Computed values

non-crystalline HfO₂ with 6.7 surface OH groups per square nanometer, reaction O-H* + GaCl3 → O-GaCl2* + HCl, 1.19 nm² of surface per supercell by HSE06-D3(BJ)//r2SCAN+rVV10 (remark: r2SCAN+rVV10 missed its lab check on barriers; a lower path may exist; one patch of a glass that a learned potential made; the products lie above the transition state; the saddle covers only an earlier part of the step) → ETS relative to the separated reactants -1.35 eV
bare Cu(111), reaction [CH3S]* + Ru(tmm)(CO)3 → [CH3S]Ru(tmm)(CO)2* + CO (Ru(tmm)(CO)3 = tricarbonyl(trimethylenemethane)ruthenium) at a full inhibitor layer of methanethiol (bound by MeSH → CH3S* + ½ H2; 6.1 per nm²), less one molecule per cell,, 1.48 nm² cell, gas at 10 Pa by transition-state theory on optB88-vdW//r2SCAN+rVV10 (remark: not checked against measurements; the separated products may be too high; with estimated vibrations) → common logarithm of k_des in s⁻¹ for the volatile product at 250 °C 7.7
Cu2O(100) with 5.6 bridging OH per nm² (a model of copper's native oxide), carrying the product of O-H* + Mo(MeCp)(CO)2(NO) → O-Mo(CO)2(NO)* + MeCpH, reaction Mo(CO)2(NO)* + H2 → MoH(CO)2(NO)* + H* (with that H on an atom that held the fragment), 1.43 nm² cell by optB88-vdW//r2SCAN+rVV10 (remark: not checked against measurements) → activation barrier from the adsorbed state 1.09 eV, ETS relative to the separated reactants 1.00 eV, ΔE, separated reactants → adsorbed products -0.17 eV
bare TiN(100), reaction HfCl4 → HfCl3* + Cl* at a full inhibitor layer of ethanol (bound by EtOH → C2H5O* + ½ H2; 6.7 per nm²), 1.78 nm² cell, gas at 10 Pa by transition-state theory on rev-vdW-DF2//r2SCAN+rVV10 (remark: not checked against measurements; from a constrained structure, not a true saddle; the top is only an upper limit; the top may be a constrained point on the way into the layer; with estimated vibrations) → log10 of the site-normalized net reaction rate in s⁻¹ at 150 °C, with competing channels neglected -15.2, log10 of the site-normalized net reaction rate in s⁻¹ at 250 °C, with competing channels neglected -12.5
clean (0001) facet of Ru, HfCl4 adsorbed on a full inhibitor layer of imidazole (bound by imidazole → C3H3N2* + ½ H2; 4.4 per nm²), less one molecule per cell,, 1.57 nm² of surface per supercell by transition-state theory on optB88-vdW//r2SCAN+rVV10 (remark: not checked against measurements; with estimated vibrations) → Arrhenius desorption activation energy of the intact molecule at 250 °C 2.45 eV, log10 of the rate constant for non-dissociative desorption in s⁻¹ at 150 °C -11.6, log10 of the rate constant for non-dissociative desorption in s⁻¹ at 250 °C -6.0, log10 of the rate constant for non-dissociative desorption in s⁻¹ at 350 °C -2.2
hydroxylated wurtzite ZnO(0001), with 5.6 bridging OH per nm², reaction Ru(tmm)(CO)3 → Ru(tmm)(CO)2* + CO (Ru(tmm)(CO)3 = tricarbonyl(trimethylenemethane)ruthenium) at a full inhibitor layer of (dimethylamino)trimethylsilane (bound by SiMe3(NMe2) + H* → SiC3H9* + C2H7N; 2.8 per nm²), less one molecule per cell,, 1.44 nm² cell, gas at 10 Pa by transition-state theory on rev-vdW-DF2//r2SCAN+rVV10 (remark: not checked against measurements; from a constrained structure, not a true saddle; the polar slab has an unscreened field; with estimated vibrations) → log10 of the site-normalized net reaction rate in s⁻¹ at 150 °C, with competing channels neglected -15.4, log10 of the site-normalized net reaction rate in s⁻¹ at 250 °C, with competing channels neglected -12.7, log10 of the site-normalized net reaction rate in s⁻¹ at 350 °C, with competing channels neglected -10.8
clean (110) facet of W, reaction Hf(NMe2)4 → Hf(NMe2)3* + NMe2* (Hf(NMe2)4 = tetrakis(dimethylamido)hafnium) at a full inhibitor layer of aniline (bound by aniline → C6H6N* + ½ H2; 2.7 per nm²), less one molecule per cell,, 1.48 nm² of surface per supercell by r2SCAN+rVV10 (remark: not checked against measurements; from a constrained structure, not a true saddle) → ETS relative to the separated reactants 0.22 eV, activation barrier from the adsorbed state 1.30 eV, increase in TS energy caused by the inhibitor, relative to the uninhibited surface, each at its best site 3.80 eV
wurtzite CoO(0001) with 5.7 bridging OH per nm² (a model of native cobalt oxide), reaction Ru(tmm)(CO)3 → Ru(tmm)(CO)2* + CO (Ru(tmm)(CO)3 = tricarbonyl(trimethylenemethane)ruthenium) at a full inhibitor layer of (dimethylamino)trimethylsilane (bound by SiMe3(NMe2) + H* → SiC3H9* + C2H7N; 2.8 per nm²), less one molecule per cell,, lateral cell area 1.40 nm², under 10 Pa of gas by transition-state theory on optB88-vdW//r2SCAN+rVV10 (remark: not checked against measurements; this method nearly closes the oxide's gap; with estimated vibrations) → log10 of the surface reaction rate constant relative to the adsorbed state, k in s⁻¹, T = 250 °C -3.5